Relaxed structures from a DFT study of Ni(Me-amd) adsorbed on Al-terminated Ni2Al3(10-11)

They can include metastable forms and reference structures, such as a clean host or a free molecule. Learned potentials proposed many of the starting structures, and made any amorphous part.

A slab (Al60C4H9N2Ni31), relaxed in rev-vdW-DF2 with the first 50 atoms held:
106
Lattice="11.7163 0 0 -5.5533 10.3166 0 0 0 27.5" pbc="T T F"
Al 5.361 1.13 6
Al 1.908 3.193 6
Al -1.546 5.256 6
Al 6.716 7.32 6
Al 3.262 9.383 6
Al 2.685 0.572 6.108
Al 8.154 1.882 6.054
Al -0.769 2.635 6.108
Al 4.7 3.946 6.054
Al 7.493 4.698 6.108
Al 1.246 6.009 6.054
Al 4.039 6.762 6.108
Al -2.208 8.072 6.054
Al 0.585 8.825 6.108
Al 6.055 10.136 6.054
Ni 9.837 0.777 7.418
Ni 6.383 2.841 7.418
Ni 2.929 4.904 7.418
Ni -0.524 6.967 7.418
Ni -3.978 9.031 7.418
Ni 7.162 0.221 7.528
Ni 3.708 2.284 7.528
Ni 0.254 4.348 7.528
Ni -3.2 6.411 7.528
Ni 5.063 8.474 7.528
Al 2.598 0.427 8.839
Al -0.856 2.49 8.839
Al 7.407 4.553 8.839
Al 3.953 6.617 8.839
Al 0.499 8.68 8.839
Al 5.391 1.179 8.892
Al 8.184 1.932 8.946
Al 1.937 3.243 8.892
Al 4.73 3.995 8.946
Al -1.517 5.306 8.892
Al 1.276 6.059 8.946
Al 6.746 7.369 8.892
Al -2.178 8.122 8.946
Al 3.292 9.433 8.892
Al 6.085 10.185 8.946
Ni 7.074 0.074 10.257
Ni 3.62 2.138 10.257
Ni 0.166 4.201 10.257
Ni -3.287 6.264 10.257
Ni 4.975 8.328 10.257
Ni 0.945 1.582 10.366
Ni 9.207 3.645 10.366
Ni 5.753 5.708 10.366
Ni 2.299 7.771 10.366
Ni -1.155 9.835 10.366
Al 8.109 1.8 11.632
Al 1.191 5.941 11.628
Al 6.022 10.052 11.629
Al -0.843 2.495 11.705
Al 1.951 3.301 11.744
Al 4.648 3.851 11.651
Al 3.957 6.636 11.697
Al -2.265 7.974 11.677
Al 0.503 8.694 11.697
Al 2.619 0.48 11.752
Al 5.43 1.215 11.758
Al 7.445 4.607 11.757
Al -1.48 5.338 11.779
Al 6.762 7.415 11.76
Al 3.32 9.471 11.775
Ni 5.646 5.53 13.149
Ni 0.841 1.372 13.248
Ni 9.084 3.45 13.188
Ni 2.191 7.577 13.206
Ni -3.904 9.087 13.215
Ni -1.283 9.688 13.2
Ni 9.892 0.86 13.272
Ni 6.419 2.923 13.264
Ni 2.975 4.989 13.25
Ni -0.47 7.07 13.255
Al 5.227 1.177 14.441
Al 7.95 1.563 14.392
Al -0.7 2.788 14.418
Al 2.004 3.103 14.407
Al 1.014 5.643 14.36
Al 4.114 6.828 14.438
Al 0.647 8.959 14.41
Al 5.89 9.787 14.358
Al 4.582 3.78 14.475
Al -1.679 5.307 14.476
Al 6.788 7.255 14.456
Al 3.27 9.348 14.483
Al 7.45 4.65 14.605
Al -2.214 7.988 14.605
Al 2.587 0.432 14.703
Ni -3.321 6.358 15.902
N -2.173 8.187 16.578
N -3.315 10.236 16.599
H 1.168 1.721 16.738
H -0.417 7.042 16.688
C -2.878 9.154 17.238
C 1.412 0.858 17.371
C -1.128 7.514 17.38
H 0.461 0.401 17.692
H -1.526 6.715 18.031
H -0.574 8.239 18.001
H 1.943 1.233 18.26
C -3.15 8.988 18.711
H -4.215 9.155 18.923
H -2.887 7.985 19.056
H -2.583 9.723 19.307

A slab (Al60C4H9N2Ni31), relaxed in rev-vdW-DF2 with the first 50 atoms held:
106
Lattice="11.7163 0 0 -5.5533 10.3166 0 0 0 27.5" pbc="T T F"
Al 5.361 1.13 6
Al 1.908 3.193 6
Al -1.546 5.256 6
Al 6.716 7.32 6
Al 3.262 9.383 6
Al 2.685 0.572 6.108
Al 8.154 1.882 6.054
Al -0.769 2.635 6.108
Al 4.7 3.946 6.054
Al 7.493 4.698 6.108
Al 1.246 6.009 6.054
Al 4.039 6.762 6.108
Al -2.208 8.072 6.054
Al 0.585 8.825 6.108
Al 6.055 10.136 6.054
Ni 9.837 0.777 7.418
Ni 6.383 2.841 7.418
Ni 2.929 4.904 7.418
Ni -0.524 6.967 7.418
Ni -3.978 9.031 7.418
Ni 7.162 0.221 7.528
Ni 3.708 2.284 7.528
Ni 0.254 4.348 7.528
Ni -3.2 6.411 7.528
Ni 5.063 8.474 7.528
Al 2.598 0.427 8.839
Al -0.856 2.49 8.839
Al 7.407 4.553 8.839
Al 3.953 6.617 8.839
Al 0.499 8.68 8.839
Al 5.391 1.179 8.892
Al 8.184 1.932 8.946
Al 1.937 3.243 8.892
Al 4.73 3.995 8.946
Al -1.517 5.306 8.892
Al 1.276 6.059 8.946
Al 6.746 7.369 8.892
Al -2.178 8.122 8.946
Al 3.292 9.433 8.892
Al 6.085 10.185 8.946
Ni 7.074 0.074 10.257
Ni 3.62 2.138 10.257
Ni 0.166 4.201 10.257
Ni -3.287 6.264 10.257
Ni 4.975 8.328 10.257
Ni 0.945 1.582 10.366
Ni 9.207 3.645 10.366
Ni 5.753 5.708 10.366
Ni 2.299 7.771 10.366
Ni -1.155 9.835 10.366
Al 8.107 1.815 11.643
Al 1.212 5.925 11.621
Al -2.259 7.996 11.64
Al 2.618 0.465 11.745
Al -0.85 2.504 11.702
Al 4.633 3.819 11.687
Al 7.437 4.578 11.724
Al 3.956 6.654 11.708
Al 0.509 8.7 11.69
Al 5.995 10.035 11.701
Al 5.436 1.212 11.758
Al 1.94 3.281 11.756
Al -1.471 5.349 11.757
Al 6.775 7.402 11.788
Al 3.306 9.486 11.793
Ni 5.643 5.553 13.027
Ni 9.902 0.893 13.244
Ni 0.844 1.388 13.238
Ni 9.095 3.467 13.245
Ni 2.992 4.937 13.217
Ni -0.442 7.074 13.228
Ni 2.179 7.591 13.194
Ni -1.26 9.66 13.201
Ni 6.415 2.938 13.27
Ni -3.947 9.094 13.273
Al 1.06 5.638 14.339
Al 5.213 1.24 14.435
Al 7.95 1.55 14.386
Al -0.661 2.776 14.439
Al 2.108 3.094 14.44
Al -1.593 5.291 14.439
Al -2.371 7.79 14.389
Al 0.672 8.979 14.423
Al 7.465 4.707 14.533
Al 3.96 6.669 14.501
Al 6.636 7.23 14.539
Al 3.348 9.342 14.514
Al 2.668 0.499 14.555
Al 5.937 9.948 14.601
Al 4.737 3.994 14.698
Ni 4.965 8.238 15.901
N 6.74 5.713 16.039
C 5.351 5.191 16.355
N 4.404 6.368 16.398
H -3.284 6.627 16.903
H 2.677 5.318 17.125
C 7.502 6.139 17.23
H 2.595 7.102 17.175
C 3.267 6.24 17.318
H 6.11 3.568 17.556
C 5.357 4.368 17.642
H 4.387 3.877 17.799
H 6.922 6.867 17.823
H 7.779 5.292 17.878
H 3.579 6.227 18.375
H 5.59 4.957 18.547

A slab (Al60C4H9N2Ni31), relaxed in rev-vdW-DF2 with the first 50 atoms held:
106
Lattice="11.7163 0 0 -5.5533 10.3166 0 0 0 27.5" pbc="T T F"
Al 5.361 1.13 6
Al 1.908 3.193 6
Al -1.546 5.256 6
Al 6.716 7.32 6
Al 3.262 9.383 6
Al 2.685 0.572 6.108
Al 8.154 1.882 6.054
Al -0.769 2.635 6.108
Al 4.7 3.946 6.054
Al 7.493 4.698 6.108
Al 1.246 6.009 6.054
Al 4.039 6.762 6.108
Al -2.208 8.072 6.054
Al 0.585 8.825 6.108
Al 6.055 10.136 6.054
Ni 9.837 0.777 7.418
Ni 6.383 2.841 7.418
Ni 2.929 4.904 7.418
Ni -0.524 6.967 7.418
Ni -3.978 9.031 7.418
Ni 7.162 0.221 7.528
Ni 3.708 2.284 7.528
Ni 0.254 4.348 7.528
Ni -3.2 6.411 7.528
Ni 5.063 8.474 7.528
Al 2.598 0.427 8.839
Al -0.856 2.49 8.839
Al 7.407 4.553 8.839
Al 3.953 6.617 8.839
Al 0.499 8.68 8.839
Al 5.391 1.179 8.892
Al 8.184 1.932 8.946
Al 1.937 3.243 8.892
Al 4.73 3.995 8.946
Al -1.517 5.306 8.892
Al 1.276 6.059 8.946
Al 6.746 7.369 8.892
Al -2.178 8.122 8.946
Al 3.292 9.433 8.892
Al 6.085 10.185 8.946
Ni 7.074 0.074 10.257
Ni 3.62 2.138 10.257
Ni 0.166 4.201 10.257
Ni -3.287 6.264 10.257
Ni 4.975 8.328 10.257
Ni 0.945 1.582 10.366
Ni 9.207 3.645 10.366
Ni 5.753 5.708 10.366
Ni 2.299 7.771 10.366
Ni -1.155 9.835 10.366
Al 4.644 3.872 11.641
Al -2.25 8 11.631
Al 6.02 10.052 11.631
Al 2.612 0.43 11.707
Al 8.09 1.79 11.658
Al 7.409 4.571 11.705
Al -1.497 5.375 11.707
Al 1.191 5.9 11.693
Al 3.959 6.62 11.694
Al 0.517 8.733 11.743
Al 3.342 9.481 11.714
Al 5.397 1.222 11.786
Al -0.812 2.546 11.754
Al 1.967 3.268 11.817
Al 6.771 7.404 11.786
Ni 9.107 3.473 13.138
Ni 9.878 0.868 13.239
Ni 0.831 1.385 13.186
Ni 5.646 5.506 13.214
Ni -0.455 7.035 13.182
Ni 2.185 7.62 13.15
Ni 6.422 2.919 13.283
Ni 2.961 5.029 13.313
Ni -3.917 9.111 13.274
Ni -1.261 9.641 13.264
Al -1.428 5.184 14.35
Al 2.76 0.758 14.423
Al 4.444 3.566 14.381
Al 7.58 4.773 14.443
Al 4.112 6.914 14.389
Al -2.356 7.727 14.362
Al 3.127 9.456 14.351
Al 5.85 9.816 14.384
Al 5.476 1.016 14.487
Al 8.067 1.749 14.501
Al 1.724 3.296 14.544
Al 6.733 7.285 14.502
Al -0.801 2.567 14.604
Al 1.206 6.022 14.723
Al 0.533 8.682 14.663
Ni 0.047 4.337 15.955
N 0.848 7.382 16.277
H 2.831 8.067 16.616
C -0.246 6.987 17.093
N -0.549 5.716 17.161
C 1.944 7.777 17.203
H -0.64 9.046 17.588
H -2.617 5.689 17.655
H -2.056 7.97 17.72
H 1.661 8.639 17.829
H 2.22 6.928 17.853
C -0.968 8.042 17.885
C -1.653 5.315 18.042
H -1.701 4.22 18.067
H -0.803 7.925 18.97
H -1.507 5.692 19.067

A slab (Al60C4H9N2Ni31), relaxed in rev-vdW-DF2 with the first 50 atoms held:
106
Lattice="11.7163 0 0 -5.5533 10.3166 0 0 0 27.5" pbc="T T F"
Al 5.361 1.13 6
Al 1.908 3.193 6
Al -1.546 5.256 6
Al 6.716 7.32 6
Al 3.262 9.383 6
Al 2.685 0.572 6.108
Al 8.154 1.882 6.054
Al -0.769 2.635 6.108
Al 4.7 3.946 6.054
Al 7.493 4.698 6.108
Al 1.246 6.009 6.054
Al 4.039 6.762 6.108
Al -2.208 8.072 6.054
Al 0.585 8.825 6.108
Al 6.055 10.136 6.054
Ni 9.837 0.777 7.418
Ni 6.383 2.841 7.418
Ni 2.929 4.904 7.418
Ni -0.524 6.967 7.418
Ni -3.978 9.031 7.418
Ni 7.162 0.221 7.528
Ni 3.708 2.284 7.528
Ni 0.254 4.348 7.528
Ni -3.2 6.411 7.528
Ni 5.063 8.474 7.528
Al 2.598 0.427 8.839
Al -0.856 2.49 8.839
Al 7.407 4.553 8.839
Al 3.953 6.617 8.839
Al 0.499 8.68 8.839
Al 5.391 1.179 8.892
Al 8.184 1.932 8.946
Al 1.937 3.243 8.892
Al 4.73 3.995 8.946
Al -1.517 5.306 8.892
Al 1.276 6.059 8.946
Al 6.746 7.369 8.892
Al -2.178 8.122 8.946
Al 3.292 9.433 8.892
Al 6.085 10.185 8.946
Ni 7.074 0.074 10.257
Ni 3.62 2.138 10.257
Ni 0.166 4.201 10.257
Ni -3.287 6.264 10.257
Ni 4.975 8.328 10.257
Ni 0.945 1.582 10.366
Ni 9.207 3.645 10.366
Ni 5.753 5.708 10.366
Ni 2.299 7.771 10.366
Ni -1.155 9.835 10.366
Al 8.112 1.796 11.63
Al 4.653 3.857 11.648
Al 1.187 5.94 11.63
Al 2.616 0.467 11.743
Al -0.839 2.498 11.706
Al 1.956 3.306 11.729
Al 7.432 4.592 11.729
Al -1.478 5.35 11.74
Al 3.961 6.637 11.699
Al -2.279 7.981 11.688
Al 0.504 8.702 11.707
Al 6.022 10.033 11.678
Al 5.431 1.219 11.751
Al 6.763 7.41 11.792
Al 3.317 9.476 11.764
Ni 0.851 1.399 13.218
Ni 6.435 2.917 13.243
Ni 9.094 3.449 13.172
Ni 2.972 5 13.247
Ni 5.638 5.516 13.206
Ni 2.176 7.578 13.181
Ni -3.897 9.097 13.232
Ni -1.258 9.694 13.178
Ni 9.909 0.85 13.282
Ni -0.502 7.077 13.283
Al 5.323 1.138 14.436
Al 7.986 1.584 14.397
Al -0.714 2.77 14.437
Al 1.945 3.158 14.38
Al 4.547 3.691 14.439
Al -1.693 5.32 14.394
Al 1.023 5.689 14.379
Al 4.073 6.829 14.449
Al 0.644 8.926 14.444
Al 7.489 4.663 14.532
Al 6.768 7.205 14.515
Al 3.274 9.341 14.461
Al 5.915 9.89 14.511
Al 2.669 0.526 14.644
Al -2.201 8.025 14.659
Ni -4.169 8.93 15.857
N 2.499 0.209 16.616
N -2.112 8.354 16.624
H 1.66 2.129 16.742
H -1.033 6.568 16.799
C -2.738 9.369 17.297
C 1.936 1.307 17.417
C -1.658 7.213 17.432
H -2.495 6.601 17.809
H 1.022 1.014 17.958
H 2.684 1.697 18.128
H -1.038 7.549 18.277
C -2.858 9.307 18.796
H -3.08 8.289 19.131
H -3.643 9.966 19.171
H -1.904 9.617 19.262

A slab (Al60C4H9N2Ni31), relaxed in rev-vdW-DF2 with the first 50 atoms held:
106
Lattice="11.7163 0 0 -5.5533 10.3166 0 0 0 27.5" pbc="T T F"
Al 5.361 1.13 6
Al 1.908 3.193 6
Al -1.546 5.256 6
Al 6.716 7.32 6
Al 3.262 9.383 6
Al 2.685 0.572 6.108
Al 8.154 1.882 6.054
Al -0.769 2.635 6.108
Al 4.7 3.946 6.054
Al 7.493 4.698 6.108
Al 1.246 6.009 6.054
Al 4.039 6.762 6.108
Al -2.208 8.072 6.054
Al 0.585 8.825 6.108
Al 6.055 10.136 6.054
Ni 9.837 0.777 7.418
Ni 6.383 2.841 7.418
Ni 2.929 4.904 7.418
Ni -0.524 6.967 7.418
Ni -3.978 9.031 7.418
Ni 7.162 0.221 7.528
Ni 3.708 2.284 7.528
Ni 0.254 4.348 7.528
Ni -3.2 6.411 7.528
Ni 5.063 8.474 7.528
Al 2.598 0.427 8.839
Al -0.856 2.49 8.839
Al 7.407 4.553 8.839
Al 3.953 6.617 8.839
Al 0.499 8.68 8.839
Al 5.391 1.179 8.892
Al 8.184 1.932 8.946
Al 1.937 3.243 8.892
Al 4.73 3.995 8.946
Al -1.517 5.306 8.892
Al 1.276 6.059 8.946
Al 6.746 7.369 8.892
Al -2.178 8.122 8.946
Al 3.292 9.433 8.892
Al 6.085 10.185 8.946
Ni 7.074 0.074 10.257
Ni 3.62 2.138 10.257
Ni 0.166 4.201 10.257
Ni -3.287 6.264 10.257
Ni 4.975 8.328 10.257
Ni 0.945 1.582 10.366
Ni 9.207 3.645 10.366
Ni 5.753 5.708 10.366
Ni 2.299 7.771 10.366
Ni -1.155 9.835 10.366
Al 8.096 1.787 11.629
Al 4.639 3.874 11.629
Al 6.018 10.058 11.646
Al 2.593 0.435 11.701
Al 5.399 1.236 11.743
Al -0.826 2.527 11.732
Al 7.412 4.575 11.694
Al 1.19 5.911 11.67
Al 3.965 6.62 11.678
Al -2.244 7.955 11.697
Al 1.969 3.281 11.788
Al -1.492 5.33 11.785
Al 6.773 7.42 11.766
Al 0.517 8.732 11.763
Al 3.331 9.467 11.751
Ni 9.092 3.45 13.136
Ni 2.22 7.647 13.124
Ni -1.266 9.694 13.136
Ni 9.86 0.815 13.246
Ni 6.397 2.928 13.232
Ni 5.667 5.524 13.172
Ni -0.445 6.992 13.21
Ni 0.809 1.419 13.25
Ni 2.99 5.012 13.252
Ni -3.877 9.094 13.316
Al 2.737 0.697 14.445
Al 5.389 1.081 14.431
Al 7.987 1.667 14.402
Al 4.502 3.665 14.404
Al 4.163 6.916 14.384
Al 5.853 9.761 14.391
Al -0.878 2.51 14.519
Al 1.832 3.269 14.525
Al 7.527 4.692 14.457
Al -1.549 5.178 14.527
Al 6.843 7.236 14.463
Al 3.132 9.401 14.465
Al 1.344 6.02 14.577
Al -2.212 7.954 14.634
Al 0.495 8.785 14.656
Ni -0.485 6.883 15.813
N -0.731 3.821 15.91
C 0.719 4.064 16.204
N 0.932 5.545 16.398
H 9.058 3.761 16.792
C -1.605 3.809 17.109
H 0.934 2.17 17.228
H 2.875 5.486 17.326
C 1.187 3.228 17.397
C 1.877 5.952 17.45
H 2.009 7.042 17.394
H 2.278 3.281 17.52
H -1.473 4.738 17.691
H -1.401 2.941 17.756
H 0.725 3.541 18.35
H 1.508 5.709 18.46
